Calculated properties

Mg2GaPN4 (Pmn21)
functional: r²SCAN+D3(BJ)-ATM
remark: doubtful
hole mass (harmonic mean over directions): 1.560 m_e

CsIBr2 (R-3m)
functional: DFT (PBEsol)
remark: doubtful
hole mass (harmonic mean over directions): 1.265 m_e

Sr8S2Te5Se (Immm)
functional: DFT (PBEsol)
hole mass (harmonic mean over directions): 0.390 m_e
energy of mixing from Sr4SSe3 and Sr4STe3 in the Cmmm structure: 21.51 meV/atom

yttrium disulfide (C2/m)
functional: DFT (r2SCAN)
hole mass (harmonic mean over directions): 0.945 m_e

Ag2GaBO4 (I-4)
functional: DFT (PBEsol)
remark: doubtful
hole mass (harmonic mean over directions): 2.936 m_e

CdBiS2Cl (C2/m)
functional: MS-PBEl
hole mass (harmonic mean over directions): 0.923 m_e

Nb2FePtSn2 (I-42d)
functional: r²SCAN+rVV10
hole mass (harmonic mean over directions): 1.073 m_e

YGa4ScN6 (C2/m)
functional: BEEF-vdW
remark: doubtful
hole mass (harmonic mean over directions): 0.423 m_e